Computed values

According to HSE06 hybrid DFT, LaNi2C4 [I41/amd] has a density of states within about 0.4 eV of the Fermi level of 0.221 states/eV per atom. According to r2SCAN meta-GGA, Bi<sub>2</sub>NiO<sub>6</sub> [P4<sub>2</sub>/mnm] (ferromagnetic (001) sheets with alternating magnetization) has a density of states within about 0.4 eV of the Fermi level of 0.326 states/eV per atom, a largest spin moment on one atom of 1.592 μB and an energy relative to the ferromagnetic start of 10.81 meV per Ni atom. At the r2SCAN+rVV10 level, PbHf<sub>5</sub>Se<sub>8</sub> [C2/m] (-2% (100) biaxial strain) shows a density of states within about 0.4 eV of the Fermi level of 0.385 states/eV per atom, an energy relative to the unstrained cell of 8.699 meV/atom and a mean in-plane stress, positive in tension of -3.149 GPa. At the PBEsol+SOC level, PbRh<sub>2</sub>Cr [I4/mmm] (-1% (001) biaxial strain) shows a density of states within about 0.4 eV of the Fermi level of 0.632 states/eV per atom, a largest spin moment on one atom of 2.916 μB and a largest orbital moment on one atom, in size of 0.004 μB. At the r2SCAN meta-GGA level, PdPt<sub>4</sub>FeP [P4/mmm] shows a density of states within about 0.4 eV of the Fermi level of 0.376 states/eV per atom and a largest spin moment on one atom of 3.612 μB. According to SOGGA, AuUSb<sub>2</sub> [P4/nmm] (+2% (001) biaxial strain) has a density of states within about 0.4 eV of the Fermi level of 1.696 states/eV per atom and a largest spin moment on one atom of 2.184 μB. According to PBEsol+SOC, CmPd<sub>3</sub> [Pm-3m] has a density of states within about 0.4 eV of the Fermi level of 0.748 states/eV per atom, a largest spin moment on one atom of 6.405 μB and a largest orbital moment on one atom, in size of 0.048 μB. According to r2SCAN meta-GGA, ZrHf<sub>3</sub>Sb<sub>2</sub>As<sub>2</sub> [P-3m1] (ordering with P-3m1 symmetry, 20% of pairs unlike) has a density of states within about 0.4 eV of the Fermi level of 0.272 states/eV per atom and an energy relative to the P3m1 order of 0.031 meV/atom. According to HSE06 hybrid DFT, NiCoFe<sub>10</sub> [P-1] has a density of states within about 0.4 eV of the Fermi level of 0.372 states/eV per atom, a spin polarisation near the Fermi level of -41.79 % and a largest spin moment on one atom of 3.121 μB. According to HISS, AuZnAg<sub>8</sub>La<sub>10</sub> [I4/mmm] has a density of states within about 0.4 eV of the Fermi level of 0.717 states/eV per atom. At the GGA-PBEsol level, V<sub>5</sub>MgO<sub>12</sub> [C2] (uniaxially strained by +1% along [100]) shows a density of states within about 0.4 eV of the Fermi level of 0.372 states/eV per atom, a spin polarisation near the Fermi level of 50.34 %, a largest spin moment on one atom of 1.384 μB, an energy relative to the unstrained cell of 0.314 meV/atom and a uniaxial stress, positive in tension of 0.784 GPa. At the TASK level, Ga<sub>2</sub>Al<sub>2</sub>Co<sub>2</sub>Mn [P4mm] shows a density of states within about 0.4 eV of the Fermi level of 0.475 states/eV per atom, a spin polarisation near the Fermi level of 9.85 % and a largest spin moment on one atom of 3.379 μB.